Simulation summary

Compound, Symmetry, Case, Functional, Result
CoGe2 (cobalt germanide), "Cmce, no. 64", (001) in-plane biaxial strain of +0.75%, HSE, D(E) averaged from about 0.4 eV below to about 0.4 eV above E_F 0.266 states/eV per atom; strain energy 1.407 meV atom⁻¹; average in-plane stress (tensile positive) 2.120 GPa
NaLi5, P-62m, -, GGA-PBEsol, D(E) averaged from about 0.4 eV below to about 0.4 eV above E_F 0.471 states/eV per atom; highest Γ-point phonon frequency of the simulation cell 291.1 cm^-1; mixing energy relative to Na and Li in the P63/mmc structure 30.56 meV atom⁻¹
V2Se5, P21/m, -, r²SCAN+D3(BJ), D(E) averaged from about 0.4 eV below to about 0.4 eV above E_F 0.368 states/eV per atom; spin polarisation near the Fermi level 45.81 %; largest atomic spin magnetic moment 1.411 μB
Mo-Pd-Ir compound Mo2Pd5Ir, "Amm2, no. 38", -, r²SCAN, D(E) averaged from about 0.4 eV below to about 0.4 eV above E_F 0.774 states/eV per atom; highest Γ-point phonon frequency of the simulation cell 230.6 cm^-1; energy relative to the composition-weighted average of MoIr3 and MoPd3 in their P63/mmc forms 10.59 meV atom⁻¹
In2La4Ca2SO, "I4/mmm, no. 139", -, r²SCAN, D(E) averaged from about 0.4 eV below to about 0.4 eV above E_F 0.566 states/eV per atom
L21 SnRu2Zr, -, -, r²SCAN-L, D(E) averaged from about 0.4 eV below to about 0.4 eV above E_F 0.241 states/eV per atom
Cr-Ir-Rh compound Cr4IrRh3, "I4/mmm, no. 139", -, GGA-PBEsol, D(E) averaged from about 0.4 eV below to about 0.4 eV above E_F 1.074 states/eV per atom; G_Hill 174.4 GPa; Hill Young's modulus E_H 438.9 GPa; highest Γ-point phonon frequency of the simulation cell 262.5 cm^-1; Poisson's ratio (Voigt–Reuss–Hill average) 0.259; longitudinal sound speed in the polycrystalline material 6.746 km/s
Sc6As2PSe3, "C2/m, no. 12", uniaxial [100] strain of -1.2%, DFT-LDA, "D(E) averaged from about 0.4 eV below to about 0.4 eV above E_F 0.379 states/eV per atom; strain energy 1.391 meV atom⁻¹; σ (uniaxial, tension positive) -1.947 GPa"
SrLaPd6Au4, Immm, -, WC, D(E) averaged from about 0.4 eV below to about 0.4 eV above E_F 0.465 states/eV per atom
Al2In3SbTe6, "C2/m, no. 12", -, HSE12s, D(E) averaged from about 0.4 eV below to about 0.4 eV above E_F 0.192 states/eV per atom
Ag2CuAuSb2, P-4m2, -, GGA-PBEsol, D(E) averaged from about 0.4 eV below to about 0.4 eV above E_F 0.292 states/eV per atom; highest Γ-point phonon frequency of the simulation cell 162.0 cm^-1; energy relative to the composition-weighted average of AgCuSb and AgAuSb in their P4/nmm forms 8.249 meV atom⁻¹
Ti-V-Rh-Pt compound TiVRhPt, "Pmmm, no. 47", -, HISS, D(E) averaged from about 0.4 eV below to about 0.4 eV above E_F 0.480 states/eV per atom; highest Γ-point phonon frequency of the simulation cell 275.9 cm^-1; energy relative to the composition-weighted average of V2RhPt and Ti2RhPt in their P4/mmm forms -37.86 meV atom⁻¹